Simulation summary

compound & system & theory & remark & E$_{TS}$ − E(separately adsorbed products) [eV] \\
\hline
the reaction Si2H6* + F* → SiH3SiH2* + HF* on Si-terminated tetragonal MoSi2(112) precovered with 14.5 F per nm² & 1.24 nm² cell & RPBE//rev-vdW-DF2 & the surface itself rearranges; an adsorbed state may be short-lived; the layer rearranges into a higher form than its reference, and a lower one may exist; the layer has a lower arrangement that the search missed; the barrier may be too high, as the path starts above the reactants' lowest state; may include a further rebuilding of the surface & 1.89 \\
Si$_{3}$H$_{8}$* → SiH$_{3}$SiHSiH$_{3}$* + H* on the Si-terminated tetragonal WSi$_{2}$(112) surface with 4.8 CH$_{3}$/nm² preadsorbed & surface cell area 1.24 nm² & rev-vdW-DF2 & this method missed its lab check on clean surfaces' barriers; the layer rearranges into a higher form than its reference, and a lower one may exist; the barrier may be too high, as the path starts above the reactants' lowest state; the surface itself rearranges & 1.22 \\